With DFT (LDA), we obtain for Si4AsN3O2 (P1) (P1 order with 46% unlike pairs) (remark: doubtful: it includes the strain energy of another functional's geometry) a ΔE relative to the P1 ordered structure (54% unlike pairs) of -0.033 meV/atom. Calculations on SrAs2Se3S (P1) (P1 order with 59% unlike pairs) with MN15 (remark: doubtful: it includes the strain energy of another functional's geometry) yield a ΔE relative to the P1 ordered structure (54% unlike pairs) of 33.71 meV/atom.